Computed values

Compound & Symmetry & Case & Theory & Remark & Result \\
\hline
ZrCl & R-3m & geometry optimized at the r²SCAN level & HSE06 + Boltzmann transport with a constant mean free path & not checked against measurements; without dispersion, so weakly bound layers or chains may lie too far apart; the lattice has imaginary phonons at 295 K in one or more functionals & relative resistivity change in a transverse magnetic field (orbital effect, averaged over three axes, B times mean free path of 100 T nm) 1.7 %; relative resistivity change in a transverse magnetic field (orbital effect, averaged over three axes, B times mean free path of 1000 T nm) 92 %; longitudinal Lorentz-force magnetoresistance Δρ/ρ0 (three-axis mean, B × mean free path = 100 T nm) 0.32 %; longitudinal Lorentz-force magnetoresistance Δρ/ρ0 (three-axis mean, B × mean free path = 1000 T nm) 2.4 % \\
chlorine substituting for oxygen in amorphous indium zinc oxide with In:Zn = 2:1 & - & at an O site with original In–O bond lengths of 2.05, 2.10, 2.20 and 2.34 Å & hybrid DFT (HSE06) & a learned potential made the glass; not checked against measurements; one site in one model; includes a lasting rearrangement of the glass & reaction energy ΔE for V_O (charge 0) + ½Cl2 → filled site (charge +1) with EF at the conduction band minimum (negative if favourable) -2.07 eV; reaction energy ΔE for V_O (charge +2) + ½Cl2 → filled site (charge +1) with EF at the conduction band minimum (negative if favourable) -0.40 eV \\